{"compound": "baddeleyite-type HfO2", "system": "Sc at the Hf position (Sc_Hf), net magnetization 1 μB (q = 0), 0 μB (q = -1)", "method": "HISS + one-dimensional multiphonon theory with HSE06 coupling", "remark": "the same atoms are lower as another defect; the host also self-traps holes; from an extrapolated curve; near or past the s-wave limit, so it only shows fast capture; such values missed their lab check badly, and real capture can be far faster", "direct nonradiative multiphonon hole capture cross section at room temperature, initial charge state -1 [cm²]": 1.6e-12}